At the r2SCAN+rVV10 level, tetragonal KGaPo₂ (I4/mcm) shows an average Bader volume of K of 21.6 Å³, an average Bader volume of Ga of 19.5 Å³ and an average Bader volume of Po of 46.9 Å³.
According to r²SCAN, rhombohedral Zr₃Ni₈Zn (R3m) has an average Bader volume of Zr of 13.4 Å³, an average Bader volume of Ni of 13.1 Å³ and an average Bader volume of Zn of 13.6 Å³.